According to DFT-HSE06, kesterite BeCu₂SnSe₄ has a computed band gap of 1.31 eV.

According to PBEsol0+SOC, In4GaBAs6 (C222) has a computed band gap of 0.81 eV.